Q: What does r2SCAN+rVV10 with HSE06 band edges give for R3c Ag3AsSe3(11-20) on P42/mnm GeO2(110)?
A: The valence band offset E_v(Ag₃AsSe₃) − E_v(GeO₂) is 3.38 eV and the conduction band offset E_c(Ag₃AsSe₃) − E_c(GeO₂) is 0.97 eV.

Task: estimate the r2SCAN with HSE06 band edges result for Ni₃Ge/ZnSe(110) (remark: this method failed its lab check).
Answer: E_c − E_F at the interface 0.70 eV and E_F − E_v at the interface 1.59 eV

Task: estimate the r2SCAN+rVV10 result for tetragonal BaWO₄(001)/tetragonal Ba₂SnO₄(001).
Answer: work of interfacial separation 0.70 J m⁻², shortest nearest-neighbour distance across the interface 2.64 angstrom and interface dipole potential 1.35 eV

Task: estimate the r2SCAN+rVV10 with HSE06 band edges result for a rock-salt NbN(100)/tetragonal BaHfN₂(001) stack (remark: this method failed a lab check: a barrier's change between two metals on one substrate).
Answer: E_c − E_F at the interface 1.48 eV and E_F − E_v at the interface 0.66 eV

Task: estimate the r2SCAN with HSE06 band edges result for Y3Au2 on AlP(001) (remark: this method failed its lab check).
Answer: E_c − E_F at the interface 0.09 eV and E_F − E_v at the interface 2.16 eV

Q: What does dielectric-dependent PBE0 give for Al₀.₅Si₀.₅N₁.₁₇/4H-SiC (remark: a learned potential made the glass)?
A: The theoretical insulator bandgap E_g is 4.263 eV.

Task: estimate the r2SCAN+rVV10 with HSE06 band edges result for Sn(100) on top of Hf-ended SrHfO₃(101).
Answer: E_c − E_F at the interface 2.28 eV

Q: What does r2SCAN+rVV10 give for tetragonal BaTe₃(100)/cubic SrF₂(110)?
A: The work of interfacial separation is 0.17 J m⁻², the shortest nearest-neighbour distance across the interface is 3.35 angstrom and the interface dipole potential is 0.01 eV.